DFT results

Formula, System, Functional, Remark, s-projected atomic spin population (PAW sphere) [electrons], α minus β p-electron population in the atom's PAW sphere [electrons], d-projected spin population within the atomic PAW sphere [electrons]
amorphous InGaZnO₄ (a-InGaZnO₄), "In atom (neighbours O at 2.07, 2.12, 2.13, 2.16 and 2.18 Å; nearest metal Zn at 3.19 Å; 4.91 Å from the defect) at an O vacancy holding one H (charge 0; as H on metal; the missing O was bonded to 2 In and 1 Zn; nearest metals In at 2.0 Å, In at 2.0 Å, Zn at 2.2 Å, Ga at 2.9 Å and Ga at 3.0 Å)", DFT (r2SCAN), a learned potential made the glass; it may ionize in a larger cell; this form is never the stable one in HSE06, 0.002, 0.001, 0.000